{"formula": "ZB GaAs", "case": "boron–gallium defect pair (B_Ga–Ga_As), charge +1, spin 1/2, about Cs symmetry, nucleus: As with 4 Ga at 2.45 to 2.48 Å, 3.79 Å from the atom with the most spin, mean of 2 alike", "xc": "PBEsol on HSE06 geometries", "remark": "probably depends on the cell's size", "quadrupole coupling eQVzz/h of ⁷⁵As [MHz]": 29.0, "net spin on the atom (in its Voronoi cell) [electrons]": 0.029}